Task: estimate the Boltzmann equation in r²SCAN result for olivine-type LiInSiO4.
Answer: share of the lattice thermal conductivity that is tunnelling between modes at 300 K by the Boltzmann equation in r2SCAN 10.53 %, ratio of the best direction's lattice thermal conductivity to the worst's at 300 K by the Boltzmann equation in r2SCAN 1.34, lattice thermal conductivity in r2SCAN at 300 K in the worst direction 3.31 W/(m K), mean width of the phonons, as a share of their frequency, at 300 K by the Boltzmann equation in r2SCAN 4.37 % and mean lattice thermal conductivity at 300 K by the Boltzmann equation in r2SCAN 3.91 W/(m K)

Task: estimate the r²SCAN+U result for GeV3O9 (I4cm).
Answer: volume 15.1 Å³/atom

Task: estimate the r2SCAN result for TaAu3 (P4/mmm).
Answer: lowest plasma frequency of any direction 5.15 eV, highest plasma frequency of any direction 7.16 eV, plasma frequency along a 7.16 eV, plasma frequency along b 7.16 eV, plasma frequency along c 5.15 eV and root-mean-square Fermi velocity 7.47 10⁵ m/s

Task: estimate the r2SCAN result for Y4Pt3Ga (Pm).
Answer: magnetic moment 0.00 μB/atom